DFT results

RbO2Cl [Cmcm], +1% biaxial strain in the (001) plane by PBEsol → volume 20.2 Å³ per atom
In₃B₂As₅ [Imm2, no. 44] by PET-MAD-S 1.6 (machine-learned potential) → volume 21.5 Å³ per atom
CrNi5 [P-62m] by PBEsol → volume 10.4 Å³ per atom
Ga₂Al₃N₅ [Imm2, no. 44], at 5 GPa by PET-OMat-S (machine-learned potential) → volume 10.8 Å³ per atom